Calculated properties

ωB97M(2)//PBE0-D3(BJ) gives the gas-phase reaction Fe(CO)4(PH3) → Fe(CO)4 + PH3 (remark: this method missed its lab check; far from the other functionals; a ground state's spin is unsure) an enthalpy of bond dissociation at 298 K of 243.9 kJ/mol.
PBE0-D3(BJ) predicts that the gas-phase reaction V(NtBu)F3 → V(NtBu)F2 + F has an enthalpy of bond dissociation at 298 K of 478.3 kJ/mol and an entropy of reaction, ΔS$_{rxn}$ (T = 298 K, P = 1 bar) of 161 J/(mol K).
PBE0-D3(BJ) gives the gas-phase reaction SnFCl3 → SnCl3 + F an enthalpy of bond dissociation at 298 K of 433.2 kJ/mol and an entropy of reaction, ΔS$_{rxn}$ (T = 298 K, P = 1 bar) of 141 J/(mol K).
PBE0-D3(BJ) gives the gas-phase reaction TeMe(SiH3) → TeMe + SiH3 (remark: spin-orbit coupling is treated only roughly) an enthalpy of bond dissociation at 298 K of 252.4 kJ/mol and an entropy of reaction, ΔS$_{rxn}$ (T = 298 K, P = 1 bar) of 142 J/(mol K).
ωB97M-V//PBE0-D3(BJ) gives the gas-phase reaction Ru(PF3)5 → Ru(PF3)4 + PF3 (remark: this method missed its lab check) an enthalpy of bond dissociation at 298 K of 179.2 kJ/mol, a reaction free energy at 298 K and 1 bar of 122 kJ/mol, a reaction free energy at 500 K and 1 bar of 81 kJ/mol and a reaction free energy at 700 K and 1 bar of 41 kJ/mol.
ωB97M(2)//PBE0-D3(BJ) gives the gas-phase reaction MnCp(CO)2(PF3) → MnCp(CO)(PF3) + CO (remark: this method missed its lab check; far from the other functionals; a ground state's spin is unsure) an enthalpy of bond dissociation at 298 K of 325.8 kJ/mol.
PBE0-D3(BJ) predicts that the gas-phase reaction Si(OH)(OMe)3 → Si(OH)(OMe)2 + OMe (remark: not checked against measurements) has an enthalpy of bond dissociation at 298 K of 486.0 kJ/mol and an entropy of reaction, ΔS$_{rxn}$ (T = 298 K, P = 1 bar) of 182 J/(mol K).
ωB97M(2)//PBE0-D3(BJ) gives the gas-phase reaction TiFCl3 → TiCl3 + F an enthalpy of bond dissociation at 298 K of 530.8 kJ/mol.